First-principles data

Task: estimate the GGA-PBEsol result for the band of the umbrella of CH3 bonded to N (2 modes per cell) at the reacting site before the step O-H* + (O)2Hf(C5H5)(NMe2)* → (O)3Hf(C5H5)* + HNMe2 (earlier: HfCp(NMe2)3 binds at O-H and loses NMe2 as HNMe2, then the grafted group loses NMe2 as HNMe2 to another O-H) on amorphous SiO2 surface model (OH coverage = 4.1 nm⁻²) (supercell cross-section 1.5 nm²) (remark: such values missed their lab check in r2SCAN+rVV10; one small patch, and a learned potential made the glass).
Answer: harmonic freq. (intensity-weighted avg.) 1382 cm^-1

Q: What does r²SCAN+rVV10 give for the Ir(100) surface carrying 0.9 adsorbed oxygen atoms per nm², with no termination before adsorption (1.18 nm^2 surface supercell) (remark: this method missed its lab check on level shifts)?
A: The work function is 5.80 eV and the work-function difference, modified minus unmodified surface is 0.07 eV.

Task: estimate the r²SCAN result for an O atom (bonded to 1 In and 2 Ga; 2.81 Å from the defect) at an O vacancy holding one H (charge +1; as H on metal; the missing O was bonded to 3 Ga; nearest metals Ga at 1.8 Å, Ga at 1.8 Å, Ga at 3.3 Å, Ga at 3.4 Å and Ga at 3.4 Å) in amorphous In-Ga-Zn oxide (In:Ga:Zn = 1:3:2) (remark: not checked against measurements; a learned potential made the glass; without the cell's charged background, about 0.2 eV higher per unit of positive charge; with the core hole its sign may differ).
Answer: O 1s BE shift (initial state only) vs. mean O BE of the defect-free film 0.39 eV and ΔEB(O 1s, initial state) with respect to the same site in the defect-free cell 0.06 eV

Task: estimate the RPBE on r²SCAN geometries result for vacancy-mediated migration of sodium in N1 V1 (space group P-6m2) (replacing vanadium, with a vanadium-site vacancy as its partner) (remark: not checked against measurements; a structure wasn't relaxed in its final electronic state; activation energies built on it missed their lab check).
Answer: barrier to migration parallel to the (001) plane 2.48 eV, upper limit on the migration energy for diffusion in all three dimensions 2.82 eV and energy of the highest solute–vacancy exchange transition state above the lowest-energy solute–vacancy pair 0.50 eV

Task: estimate the HSE06 on r²SCAN geometries result for an O atom (bonded to 1 In and 3 Zn; 3.15 Å from the defect) at an O vacancy (charge +2; the missing O was bonded to 4 Zn; nearest metals Zn at 2.0 Å, Zn at 2.1 Å, Zn at 2.3 Å, Zn at 2.5 Å and Zn at 3.3 Å) in amorphous oxide of In and Zn in the atomic ratio 1:5 (remark: such values missed their lab check; a learned potential made the glass; includes a lasting rearrangement of the glass).
Answer: C_Q(¹⁷O) -1.92 MHz

Task: estimate the LC-ωPBE-D3(BJ)/SMD//B3LYP-D4 result for Ge–Si oxidation by H2O2(aq) in SiGe modeled as the Ge(OH)F2-SiH3 cluster (extra explicit H2O: 3, etchant: 1 mol/L, path: alternative to lowest found, mechanism: multistep oxidation) (remark: this method missed its lab check; rough, as a constrained structure stands in for a saddle; ωB97M-V's barriers for Ge and SiGe are far above those from measured etch rates).
Answer: effective activation Gibbs energy at 25 °C (maximum rise above the lowest preceding minimum, reactants included) 103.1 kJ mol⁻¹

Q: What does r²SCAN on HSE06 geometries give for scandium incorporated on the hafnium sublattice next to carbon incorporated on the oxygen sublattice in Hf1 O4 Zr1 (space group Pc) (polar orthorhombic phase, Hf and Zr in alternate (001) planes, charge 0, spin 1/2, on the O site with 2 Hf and 1 Zr at a mean 2.11 Å, about C1 symmetry, nucleus: O with 2 Hf at 2.13 to 2.18 Å and 2 Zr at 2.16 to 2.28 Å, 4.39 Å from the atom with the most spin) (remark: this charge is never the stable one)?
A: The e²qQ/h for ¹⁷O is -1.30 MHz and the spin-up minus spin-down electron count in the atom's Voronoi cell is 0.020 electrons.

Q: What does HSE06 ΔSCF on r²SCAN geometries give for an In atom (with a share of the trapped electrons; neighbours O at 2.10, 2.17, 2.24, 2.37 and 2.49 Å; nearest metal In at 3.07 Å; 1.82 Å from the defect) at an O vacancy with one H 2.2 Å away (charge -1; as H on metal; the missing O was bonded to 2 In and 1 Zn; the metals nearest to the vacant site are In at 1.6 Å, In at 1.8 Å, Zn at 2.3 Å, In at 3.2 Å and In at 3.3 Å) in amorphous oxide of In and Zn in the atomic ratio 1:1 (remark: not checked against measurements; a learned potential made the glass; the structure isn't a minimum in HSE06; it may ionize in a larger cell; metals trap two of the electrons, and in HSE06 such forms are almost never as stable as charge +1; without the cell's charged background, about 0.2 eV higher per unit of positive charge)?
A: The ΔBE(In 3d) relative to the In mean in the defect-free film is -0.03 eV.

Q: What does r²SCAN give for an In atom (bonded to 5 O; 2.67 Å from the defect) at an O vacancy holding one H (charge -1; as H on metal; the missing O was bonded to 2 In and 2 Ga; nearest metals Ga at 2.3 Å, In at 2.3 Å, Ga at 2.5 Å, In at 2.7 Å and Ga at 2.8 Å) in amorphous oxide of In and Ga in the atomic ratio 1:1 (remark: not checked against measurements; a learned potential made the glass; it may ionize in a larger cell; metals trap two of the electrons, and in HSE06 such forms are almost never as stable as charge +1; without the cell's charged background, about 0.2 eV higher per unit of positive charge; with the core hole its sign may differ)?
A: The In 1s BE shift (initial state only) vs. mean In BE of the defect-free film is -0.13 eV and the ΔEB(In 1s, initial state) with respect to the same site in the defect-free cell is -0.04 eV.

Q: What does rev-vdW-DF2 give for CHCHCCHCCHCH* dissociating to CHCHCCHC* + C2H2* on Al/Cu-terminated η2 CuAl(001) in the b < c < a axis convention (remark: this method missed its lab check)?
A: The reaction barrier measured from the adsorbed reactant is 2.17 eV.

Q: What does ωB97M-V//ωB97X-D3(BJ) give for the gas-phase proton-transfer reaction Ta(CH3)3Cl2 + HBr → Ta(CH3)2BrCl2 + CH4?
A: The Eckart κ(T) for the highest transition state at T = 100 °C is 1.1, the Eckart κ(T) for the highest transition state at T = 200 °C is 1, the Eckart κ(T) for the highest transition state at T = 300 °C is 1 and the Eckart κ(T) for the highest transition state at T = 400 °C is 1.

Task: estimate the RPBE//rev-vdW-DF2 result for the reaction SiCl4* → SiCl3* + Cl* on Mo(111) (remark: it probably has a faster way to split; no saddle, as the path falls straight to the products; a reactant or product has no intact minimum; further bonds break past the saddle).
Answer: apparent barrier along the proposed path, referenced to the gas-phase reactant 0.00 eV

Q: What does LAK on r²SCAN geometries give for an O atom (bonded to 1 Ga and 3 Zn; 2.31 Å from the defect) at interstitial H (charge -1; as H on metal; nearest metals Ga at 1.5 Å, Zn at 2.1 Å, Ga at 2.7 Å, Zn at 2.9 Å and Ga at 3.1 Å) in amorphous oxide of Ga and Zn in the atomic ratio 1:1 (remark: such values missed their lab check; a learned potential made the glass; usually not the lowest form at this charge)?
A: The C_Q(¹⁷O) is -2.26 MHz.

Q: What does r²SCAN+rVV10 give for ZrO2 + 6.25 at.% Zn + 6.25 at.% W (cation basis), orthorhombic Pbca, antipolar (zero stress, one Zr28Zn2W2O64 special quasirandom structure (SQS))?
A: The effective coordination number of zinc is 5.9, the average bond length of Zn is 2.156 Å, the effective coordination number of zirconium is 6.7, the average bond length of Zr is 2.143 Å, the effective coordination number of tungsten is 6.6 and the average bond length of W is 1.979 Å.

Q: What does r²SCAN give for ordered Se-for-Cu substitution (1 per 16 Cu sites) in Cu (space group Fm-3m) (charge-neutral Cu15Se supercell (Im-3m) under uniaxial tensile stress along [110])?
A: The spacing of the Cu-Cu neighbours stretched most by the load at 0% strain in tension is 2.619 Å, the spacing of the Cu-Cu neighbours stretched most by the load at 1% strain in tension is 2.650 Å, the spacing of the Cu-Cu neighbours stretched most by the load at 2.5% strain in tension is 2.695 Å, the spacing of the Cu-Cu neighbours stretched most by the load at 5% strain in tension is 2.769 Å, the spacing of the Cu-Cu neighbours stretched most by the load at 6.2% strain in tension is 2.806 Å and the spacing of the Cu-Cu neighbours stretched most by the load at 7.5% strain in tension is 2.843 Å.

Task: estimate the LAK on r²SCAN geometries result for an H atom (of a hydroxyl; nearest O at 1.021 and 1.60 Å; its O has Ga at 2.05 Å (which has 5 O), In at 2.25 Å (3 O), In at 2.28 Å (6 O)) at interstitial H (charge -1; as a hydroxyl; nearest metals Ga at 2.3 Å, Ga at 2.5 Å, In at 2.6 Å, In at 3.1 Å and In at 3.2 Å) in amorphous phase of In-Ga-Zn-O with 3:2:1 cation stoichiometry (remark: such values missed their lab check, which had only other elements; a learned potential made the glass; metals trap two of the electrons, and in HSE06 such forms are almost never as stable as charge +1; includes a lasting rearrangement of the glass).
Answer: ²H quadrupole coupling constant C_Q 0.154 MHz and asymmetry parameter of the nuclear quadrupole interaction 0.09